Computed values

Fm-3m BaF2(110) on Pnnm FeSe2(101)
functional: r2SCAN+rVV10
work of separation: 0.242 J/m²
shortest distance across: 3.21 Å
interface dipole: -0.223 eV

P42/nmc ZrO2(100) on Cc Cu2SiS3(010)
functional: r2SCAN+rVV10
work of separation: 1.77 J/m²
shortest distance across: 1.66 Å
interface dipole: -2.70 eV

Ca-terminated CaSnO<sub>3</sub>(010) (orthorhombic perovskite structure)/Ir(001) interface
functional: r2SCAN+rVV10
remark: this method failed a lab check: a work of adhesion's change between two substrates
work of separation: 1.36 J/m²
work of adhesion (at most twice the metal's surface energy): 1.36 J/m²
contact angle: 128 degrees

cubic SrF<sub>2</sub>(111)/tetragonal PtS(100) interface
functional: r2SCAN+rVV10
work of separation: 0.588 J/m²
shortest distance across: 2.15 Å
interface dipole: -1.10 eV

Y<sub>2</sub>Si<sub>2</sub>O<sub>7</sub>(110) (thortveitite structure)/Mo(110) interface
functional: r2SCAN+rVV10
remark: this method failed a lab check: a work of adhesion's change between two substrates
work of separation: 1.24 J/m²
work of adhesion (at most twice the metal's surface energy): 1.24 J/m²
contact angle: 129 degrees

trigonal Ti<sub>6</sub>O(0001)/cubic CdF<sub>2</sub>(111) interface
functional: r2SCAN+rVV10
remark: this method failed a lab check: work of separation
work of separation: 3.20 J/m²

β-Li<sub>3</sub>Sb(100)/cubic BeSe(100) interface, coincidence cell 2
functional: r2SCAN+rVV10
work of separation: 1.14 J/m²
shortest distance across: 2.42 Å
interface dipole: -2.10 eV

cubic Ca<sub>3</sub>BiN(100)/polar orthorhombic ZrO<sub>2</sub>(100) interface
functional: r2SCAN+rVV10
work of separation: 1.78 J/m²
shortest distance across: 1.95 Å
interface dipole: -1.25 eV